Computed values

LaCoIrO6 in P312, no. 149, at 300 K; r2SCAN+U; frequency below which heat is carried (50%): 67 cm-1; frequency below which heat is carried (90%): 218 cm-1